Compound; Symmetry; Case; Method; Remark; Surface energy [J/m2]; observed
antifluorite Rb2O; Fm-3m; (110) surface, 4.7 Å film; DFT-HSE06; -; 0.20; -
YAgSe2; P-3m1; (11-20) surface, 12.1 Å film; r2SCAN+D3(BJ)-ATM; -; 0.81; -
Na3Ba3AsSb2; P-62m; (10-10) slab, 21.6 Å slab; optB86b-vdW; doubtful: it includes the strain energy of another functional's geometry; 0.70; -
Bi2Ge2O7; C2/m; (110) slab, 5.7 Å slab; DFT-PBEsol; -; 0.68; -
BeCd3S4; I-42m; (100) slab, 14.0 Å slab; r2SCAN+rVV10; -; 1.29; -
BeZnGe2As4; I-4; (100) slab, 13.8 Å slab; PET-MAD-S 1.6+D3(BJ) (machine-learned potential); -; 1.27; -
B19 MoRh; -; (001) slab, 9.6 Å slab; HISS; doubtful: it includes the strain energy of another functional's geometry; 2.49; -
Cd2OS; Cmc21; (110) slab, 10.5 Å slab; MS-B86bl; doubtful: it includes the strain energy of another functional's geometry; 0.45; -
Ni4AgAl5; P4/mmm; (110) surface, 6.1 Å film; BEEF-vdW; doubtful: it includes the strain energy of another functional's geometry; 1.47; -
CoNi2Se4; C2/m; (001) surface, 5.3 Å film; r2SCAN+SOC; doubtful: it includes the strain energy of another functional's geometry; 0.72; -
CaO; P63/mmc; (10-11) surface, 8.3 Å film; DFT-PBEsol; -; 1.25; CaO (Fm-3m): mean surface energy = 1.31 J/m² (298 K, surface enthalpy)
Sr2YS3; P-3m1; (10-10) slab, 10.5 Å slab; DFT-HSE06; doubtful: it includes the strain energy of another functional's geometry; 0.83; -